Compound	Space group	Method	Remark	Result
LaAu4Sn	P6/mmm	r²SCAN	-	DOS near EF (about ±0.2 eV) 0.466 states/eV per atom
ScZrV2As2	I4mm	PBEsol	-	bulk modulus B 152 GPa
TaHfMo4	P-3m1	PET-OMat-S (machine-learned potential)	without LO-TO splitting	highest Γ-point phonon frequency 217 1/cm
hafnium zirconate	I-4m2	PBEsol	without LO-TO splitting	highest Γ-point phonon frequency 629 1/cm